DFT results

We ran r2SCAN+rVV10 on a 5-atom Mg cluster on monolayer MoSe2 (unreacted with the surface) (remark: this method missed its lab check) and found that its E_upright/heaped − E_flat is 0.40 eV.